Crystal, Case, Method, Remark, Isotropic ¹⁷O hyperfine constant a_iso [MHz], Principal ¹⁷O hyperfine coupling constant of smallest magnitude [MHz], Oxygen-17 principal hyperfine parameter A of intermediate magnitude [MHz], Largest-magnitude ¹⁷O A-tensor principal component [MHz]
InGaZnO₄ in the amorphous phase, "O atom (neighbours Ga at 1.79 Å (which has 3 O), Zn at 1.93 Å (4 O), Zn at 2.08 Å (3 O); 2.2 Å from the defect) at an O vacancy holding one H (charge 0; as H on metal; the missing O was bonded to 2 Ga and 2 Zn; nearest metals Zn at 1.7 Å, Zn at 2.0 Å, Ga at 2.2 Å, Ga at 2.4 Å and Zn at 3.4 Å)", r²SCAN, not checked against measurements; a learned potential made the glass; this form is never the stable one in HSE06, -37.5, -21.5, -22.4, -68.5